Simulation summary

Calculations on a surface Hf atom (bonded to 6 O, and to Cl of the adsorbate; 1.1 Å below the adsorbate-free surface's top heavy atom) beside intact adsorbed BCl3 on clean m-HfO2(001) (adsorbate coverage of 0.95 per nm²) with r²SCAN ΔSCF on r²SCAN+rVV10 geometries (remark: its lab check passed, but had no case like this; the surface is metastable, as it has a lower form; at best metastable, as a reacted form is lower; a bond of the surface opens; less sure for a transition metal in a compound) yield a ΔBE(Hf 4f7/2) vs. the substrate peak of -0.26 eV, an initial-state contribution to the Hf 4f7/2 core-level shift relative to the substrate peak of -0.41 eV and a final-state term of ΔEB(Hf 4f7/2) relative to the substrate peak of 0.15 eV.